DFT results

monoclinic HfO2 in P21/c, Al on Hf's site next to a vacancy of O, in its lowest form at each charge by DD-r2SCAN (remark: not checked against measurements) → lowest of the three principal elastic dipole components, charge +1, Fermi level pinned to the VBM (positive = lattice dilation) -13.9 eV, intermediate principal value of the force dipole tensor (elastic dipole, positive for dilation of the crystal) in the +1 charge state, EF at the valence band top -6.3 eV, maximum eigenvalue of the elastic dipole tensor Pij for q = +1 and EF = E_VBM (positive = expansive) -0.3 eV
clean (110)-oriented RuAl surface, surface Al atom (bonded to 6 Ru and 3 Al, and to O of the adsorbate; level with the adsorbate-free surface's top heavy atom; one of 2 alike) beside reacted SiMe3(OMe) (split into C3H9OSi (on Al and Ru) and CH3 (on Al and Ru)), at a coverage of 1.00/nm² by r2SCAN ΔSCF on r2SCAN+rVV10 geometries (remark: its lab check passed, but had no case like this; other products may be lower) → Al 2p3/2 binding energy shift relative to the substrate peak 0.62 eV, initial-state Al 2p3/2 chemical shift referenced to the substrate signal 0.73 eV, core-hole screening contribution to the Al 2p3/2 BE shift relative to the substrate signal -0.11 eV
the reaction Ir(CH2CHCH2)* + O* → Ir(CH2CCH2)* + OH* on Ir(111) by harmonic transition-state theory on r2SCAN+rVV10//rev-vdW-DF2 (remark: the same calculation in rev-vdW-DF2 missed its lab check on barriers) → 200 °C forward rate constant per site at unit coverages, log10(k/s⁻¹) -5.6, 300 °C forward rate constant per site at unit coverages, log10(k/s⁻¹) -2.5, 400 °C forward rate constant per site at unit coverages, log10(k/s⁻¹) -0.3, 300 °C reverse rate constant per site at unit coverages, log10(k/s⁻¹) 3.2
tetragonal MoSi2(100) surface in I4/mmm, C11b structure, 16.0 Å thick slab, relaxed (1×1) surface cell, cleaved at an interlayer spacing of 1.60 Å, mixed Mo–Si termination on both surfaces, Si atom 1.48 Å below the topmost atom by r2SCAN meta-GGA → out-of-plane displacement Δz from the bulk site (positive outward) 0.03 Å, in-plane displacement from the bulk position 0.01 Å, net Bader charge -0.01 e, closest Si-Mo contact 2.507 Å
CH3N* → CH2N* + H* on the Si-terminated NiSi2(111) surface by optB88-vdW//rev-vdW-DF2 (remark: the same calculation in rev-vdW-DF2 missed its lab check) → activation energy from the adsorbed reactant 0.61 eV
first transition state (TS1) along the pathway by which HF breaks the Nb–O bond of NbO(OH)2-ONbO(OH)2 (a cluster representing Nb2O5) in water, 3 further explicit waters, etchant at 1 mol/L, a path on which the metal first binds the new group; at this point: Nb-F forms and 2 H transfers by ωB97M-V/SMD//B3LYP-D4 → Nb–O(leaving group) Wiberg bond index 0.88, q_IAO(central Nb) 1.87 e, IAO charge on the leaving O -0.84 e, Wiberg bond index (WBI) for the incipient Nb–F bond 0.08
gas-phase reaction MoF6 + C6H5OH → Mo(OC6H5)F5 + HF, second reactant: a molecular model of a phenolic hydroxyl; surface modeled: an oxidised carbon mask, or a resist by ωB97M-V//ωB97X-D3(BJ) (remark: not checked against measurements) → enthalpy of activation at 298 K (singlet pathway, from separated reactants) 52.1 kJ mol⁻¹
AlMe2(OiPr) adsorbed on amorphous SiO2 with 4.1 OH per nm², coverage 0.69 × 10¹⁴ cm⁻², molecular state by r2SCAN+rVV10 (remark: one small patch, and a learned potential made the glass; the surface is metastable, as it has a lower form; at best metastable, as a reacted form is lower in r2SCAN+rVV10) → net charge of the adsorbed species by Bader partitioning 0.05 e, ΔE_vac on adsorption -0.70 eV